| Crystal | Symmetry | System | Functional | Remark | Result |
|---|---|---|---|---|---|
| Au3In5Sb(010) surface | Imm2 | film thickness 13.9 Å | BEEF-vdW | - | density of states within about 0.2 eV of the Fermi energy 0.438 states/eV per atom |
| Co5WSi4 | P4/mmm | - | PBEsol | - | magnetic moment 0.2 μB/atom |
| TaTi5O12 | C2/m | N_O (site 2 of 5), 1 out of 24 | PBEsol | - | substitution energy E_sub 3.0 eV |
| RbYTl2I6 | R3 | - | PET-MAD-S 1.6 (machine-learned potential) | - | modulus of rigidity (Hill average) 2.12 GPa; E_VRH 5.96 GPa; second-order elastic constant C11 14.87 GPa; second-order elastic constant C12 12.56 GPa; second-order elastic constant C13 8.64 GPa; second-order elastic constant C33 10.49 GPa |
| Ga2TeSe | P-1 | - | rVV10 | - | lattice parameter a 4.018 angstrom; lattice parameter b 6.921 angstrom; lattice parameter c 17.01 angstrom |
| AlRh7Ni6Ag2 | I-42m | - | PBEsol | - | D_calc 10.72 g/cc; ⟨dNN⟩ 2.596 angstrom; lattice parameter a 5.213 angstrom; lattice parameter c 14.99 angstrom; average distance between Al and its 12 nearest neighbours 2.601 angstrom; average distance between Rh and its 12 nearest neighbours 2.614 angstrom |
| Mg2Al2Se3Te2 | P-3m1 | ultrathin sheet, layer count 1 | r2SCAN+D3(BJ) | - | effective mass of electrons 0.27 m_0 |
| ordered PbS0.4Se0.6 | Immm | neutral Va_Pb (next to 2 S and 4 Se), vs. pure elements, 30 atoms/cell | LDA | doubtful: it includes the strain energy of another functional's geometry | E_form 2.5 eV |